DFT results

At the GGA-PBEsol level, TeS in P1 (-3% (001) biaxial strain) shows a computed band-gap energy of 0.36 eV.

According to LDA, C4O6 in P2_1/c has a computed band-gap energy of 3.76 eV.

According to rev-vdW-DF2, Zn2AsN3 in Cmc21 has a computed band-gap energy of 1.54 eV.

According to HSE, SrCaSn2O6 in Imm2 has a computed band-gap energy of 3.76 eV.

According to GGA-PBEsol, Rb2PdHg2Cl8 in C2/m has a computed band-gap energy of 1.81 eV.

At the HSE level, Ba3SrSbBr5 in Imm2 shows a computed band-gap energy of 2.11 eV.

At the r²SCAN level, Cu2HgPbS4 in I-42m (-1% biaxial strain in the (001) plane) shows a computed band-gap energy of 0.00 eV.

According to rMS-RPBEl, ordered Mg0.75Cd0.25O in P3m1 has a computed band-gap energy of 1.41 eV.